At the PBEsol+U level, Rh2O3(II)-type Fe2O3 shows a total (electronic + ionic) dielectric constant of 32. In the lab, Fe2O3 (haematite, R-3c) shows a static permittivity of 25.

At the r²SCAN with spin–orbit coupling level, electrons in chalcopyrite LiInTe2 (I-42d) shows a maximum PF/τ at 300 K of 11 ×10¹⁰ W/(m K² s), a maximum PF/τ at 600 K of 31 ×10¹⁰ W/(m K² s) and a maximum PF/τ at 900 K of 47 ×10¹⁰ W/(m K² s).